Computed values

| formula | symmetry | system | theory | remark | result |
|---|---|---|---|---|---|
| amorphous In-Ga oxide (In:Ga = 1:1) | - | Ga atom (bonded to 4 O at 1.83 to 1.88 Å) (the 3rd highest in coupling of 3 such), defect-free, quenched sample 8 | LAK on r2SCAN geometries | such values missed their lab check; a learned potential made the glass | ⁷¹Ga QCC (C_Q) -17.7 MHz |
| carbon | #227 | substitutional nickel impurity, charge -2, spin 1, about C3v symmetry, nucleus: C with 4 C at 1.48 to 1.55 Å, 2.63 Å from the atom with the most spin, mean of 3 alike | PBEsol on HSE06 geometries | - | ¹³C isotropic hyperfine parameter a_iso -4.64 MHz; dipolar ¹³C hyperfine coupling constant T (A∥ = a_iso + 2T) 0.64 MHz; integrated spin magnetization in the atom's Voronoi volume 0.000 electrons |
| bare α-Al2O3(1-102) | - | etch step *AlCl2 + HCl(g) → *AlCl2-Cl + H (on 1 Cl) (HCl splitting its H-Cl bond; once the site has reacted with 2 HCl), 1.22 nm² cell | RPBE//r2SCAN+rVV10 | not checked against measurements; a lower path may exist | activation energy from the adsorbed state 0.64 eV; TS energy relative to isolated reactants 0.45 eV |
| oxidation of the Si–H bond in the silicon cluster model Si(SiH3)F2–H by ClO⁻ in aqueous solution | - | microsolvated by 3 additional H2O, etchant at 1 M, multistep oxidative route, not the lowest identified | ωB97M-V/C-PCM//B3LYP-D4 | this method missed its lab check; rough, as a constrained structure stands in for a saddle; only the oxidant's O transfer was searched, and its Cl transfer may be much faster | effective activation Gibbs energy at 25 °C (maximum rise above the lowest preceding minimum, reactants included) 56.1 kJ/mol |
| Si-O bond scission in Si(CH3)(OH)2-OSi(OH)3 (low-k OSG cluster model) by aqueous HF in the presence of HCl | - | associative mechanism, 3 additional explicit waters, preformed etchant complex at 1 mol/L | ωB97M-V/SMD//B3LYP-D4 | this method missed its lab check | electronic energy of the exit-channel complex relative to the separated-reactant asymptote -81.0 kJ/mol |
| clean diamond(001)-2×1 | - | neutral Al atom on C's site, 1.01 nm² cell | RPBE//r2SCAN+rVV10 | r2SCAN+rVV10 missed its lab check; includes a rearrangement of the surface; its electronic state is in doubt | E_seg(9→3), site below a dimer row, negative = favourable -5.25 eV; ΔE(9→4) under a dimer row, negative when favorable -0.58 eV |
| InGaZnO4 (R3m) with Si on 4% of the Ga sites (4.9×10²⁰ cm⁻³) | - | crystal with Ga and Zn in separate layers, periodic array of neutral dopants, at the undoped r2SCAN lattice, no spin-orbit coupling | TASK on r2SCAN geometries | the same calculation in HSE06 missed its lab check | Fermi energy EF above the valence-band maximum (VBM) 3.363 eV; blue shift of the absorption edge 0.701 eV; electron Drude effective mass 0.368 mₑ; bare plasma energy 1.36 eV |
| hydroxylated α-cristobalite SiO2(101) (single silanols, 4.9 OH/nm²) | - | band of the Si-O stretch of OH bonded to Si (mixed with the bend of OH bonded to Si; motion of the slab's own bonds; 5 modes per cell) at the reacting site before the step Zn-O-H* + HfCl4 → Zn-O-HfCl3* + HCl (earlier: ZnMe2 binds at O-H and loses Me as CH4, then H2O replaces the grafted group's Me with OH, releasing CH4), cell area 1.6 nm² | DFT-PBEsol | - | mean length of the bonds involved in the stretch 1.634 Å |